Simulation summary

DFT (r2SCAN) run on amorphous InZnO_x (In/Zn = 1/3), In atom (bonded to 6 O; to 5 O without the defect; 3.62 Å from the defect) at an O vacancy holding two H (charge +2; as one H on metal and a hydroxyl; the missing O was bonded to 3 In and 1 Zn; nearest metals Zn at 1.7 Å, In at 2.0 Å, In at 2.6 Å, In at 3.0 Å and In at 3.6 Å) (remark: not checked against measurements; a learned potential made the glass; without the cell's charged background, about 0.2 eV higher per unit of positive charge; with the core hole its sign may differ) finished: initial-state contribution to the In 1s binding energy shift from the average over In atoms in the defect-free film = -0.10 eV, ΔE_B(In 1s, initial state) with respect to the same site in the defect-free cell = 0.00 eV
PBE0-D3(BJ)//ωB97X-D3(BJ) run on gas-phase dissociative electron attachment e⁻ + Cu(acac)(NH3) → Cu(NH3)⁻ (as loosely held pieces) + acac, acac: acetylacetonato (remark: not checked against measurements) finished: thermochemical threshold at 0 K = 3.08 eV
DFT (r2SCAN) run on an extra Sb atom in amorphous Si3N4, charge -1, Fermi level at mid-gap, mean over cells' lowest sites (remark: not checked against measurements; a learned potential made the glass; the guest binds to a flaw of the glass in some cells) finished: incorporation energy with respect to bulk Sb = 3.31 eV, dissolution energy with respect to a free Sb atom = 0.77 eV
LAK on r²SCAN geometries run on amorphous oxide with a metal composition of In:Ga:Zn = 5:1:3, In atom (bonded to 6 O at 2.12 to 2.36 Å), quenched structure 5, no defects (remark: such values missed their lab check, which had only other elements; a learned potential made the glass) finished: ¹¹⁵In C_Q = 112 MHz
r²SCAN on HSE06 geometries run on monoclinic ZrO2 in P21/c, Pd on Zr's site, charge -3, spin 1/2, about C1 symmetry, nucleus: Zr with 7 O at 2.06 to 2.32 Å, 2.93 Å from the atom with the most spin (remark: hardly checked against measurements for such a metal; the isotropic part lacks core polarization; in a test radical the isotropic part was over 25% off the all-electron value) finished: axial hyperfine parameter b of ⁹¹Zr (defined by A∥ = a + 2b) = -0.30 MHz
r²SCAN+rVV10 run on clean Si(100) p(2×2) with buckled dimers, reaction ZrCp(NMe2)3 → Zr(C5H5)(NMe2)2* + NMe2* (dissociative adsorption), simulation cell of area 1.18 nm² (remark: crowded by its periodic images; so low a frequency is only rough) finished: lower bound for the imaginary frequency ν‡ at the saddle point = 52 cm⁻¹
DFT-PBEsol run on Ge diffusion along the (11-21)[1-100] symmetric tilt grain boundary in hcp Ru (remark: the same calculation in r2SCAN missed its lab check) finished: Arrhenius activation energy for diffusion along [11̄00], including any point-defect formation term = 3.28 eV, Arrhenius activation energy for diffusion along [112̄6̄], including any point-defect formation term = 3.40 eV, change in diffusion activation energy from bulk to boundary (direction of lowest activation energy) = -1.46 eV, minimum Q_gb plus segregation energy, relative to lattice diffusion = -2.19 eV
ωB97X-D3(BJ) run on protonolysis reaction Ta(CH₃O)Cl₄(g) + CH₃OH(g) → Ta(CH₃O)₂Cl₃(g) + HCl(g) finished: new Ta–O bond length in the first product = 1.87 Å, BO_Mayer(Ta–O) of the new bond in product 1 = 1.21, Ta Hirshfeld charge (first product) = 0.69 e, new H–Cl bond length in the second product = 1.28 Å, Mayer bond order of the new H-Cl bond in the second product = 0.99
DFT (r2SCAN) run on Mg at the coincidence-site-lattice interface Ru(0001)/β-Si₃N₄(0001), most favorable segregation site, 1 solute per 1.58 nm², supercell with 25:3 surface cells, rotation angle 30°, in-plane strains in Si₃N₄ of 2.6% and 2.6% (remark: an idealized interface, with no sites tried inside the Si3N4) finished: on-site moment of the Mg solute by Hirshfeld population analysis = 0.00 μB
B3LYP-D4/C-PCM run on hydrolytic cleavage of the germanium–silicon bond of the SiGe model compound Ge(OH)₃-SiH₃ by H₃O⁺ in aqueous acid, 3 more waters included explicitly, 1 mol dm⁻³ etchant, proceeds dissociatively (remark: this method missed its lab check; probably too high, as the hydronium must stay beside the bond; ωB97M-V's barriers for Ge and SiGe are far above those from measured etch rates) finished: free energy rise between the two structures that determine the ωB97M-V barrier (25 °C) = 228.0 kJ/mol
rev-vdW-DF2 run on single Ti atom adsorbed on a free-standing 2H-WS₂ monolayer at +2% biaxial strain finished: most stable charge state for E_F at midgap = 0.00 e
binary-encounter-Bethe (BEB) theory on G0W0 levels//ωB97X-D3(BJ) run on gaseous Si(CH2tBu)(OMe)3, name: trimethoxy(neopentyl)silane (remark: this method missed its lab check) finished: peak total electron-impact ionisation cross-section = 31.9 Å²
LAK on r²SCAN geometries run on amorphous oxide with a metal composition of In:Ga:Zn = 3:2:1, O atom (bonded to 1 In and 2 Zn; 3.25 Å from the defect) at interstitial H (charge -1; as H on metal; nearest metals Ga at 1.6 Å, In at 2.3 Å, Zn at 2.7 Å, In at 2.8 Å and In at 3.3 Å) (remark: such values missed their lab check; a learned potential made the glass; usually not the lowest form at this charge) finished: ¹⁷O quadrupolar coupling constant C_Q = 5.93 MHz
r²SCAN ΔSCF on r²SCAN+rVV10 geometries run on amorphous HfO2 with 6.7 F per nm², Al atom (bonded to 3 C, and to O of the surface) of intact adsorbed AlMe3, coverage 0.84 per nm² (remark: its lab check passed, but had no case like this; one small patch, and a learned potential made the glass; the surface is metastable, as it has a lower form; its calibration, in a metal, may not carry over) finished: E_B(Al 2p3/2) (adsorbate-free surface E_vac = 0, calibrated to one experimental line) = 78.27 eV
hybrid DFT (HSE06) run on N on O's site near the interface of SiO2 on the polar faces of GaN, 2.6 Å into the amorphous SiO2 from interface 2, the N face, (000-1), of GaN against SiO2, at a site bonded to 2 Si, Fermi level at the VBM of GaN, against N2 molecules and O2 molecules (remark: one site in one model; includes a wider rearrangement of the stack; not checked against measurements) finished: E^f (q = +3) = 2.65 eV
HISS run on substitutional nitrogen (N_O) with additional fluorine near the a-SiO₂/a-InGaZnO₄ heterointerface, z = 3.0 Å into amorphous InGaZnO₄, with z = 0 at interface 1 (remark: one site in one model; the glass itself may hold the carrier; includes a wider rearrangement of the stack; an unsure charge correction; its depth differs with its charge; the same calculation in HSE06 missed its lab check) finished: E_t − E_v (+6/+4), a-InGaZnO₄ = 0.84 eV, E_t − E_v (+4/-2), a-InGaZnO₄ = 3.01 eV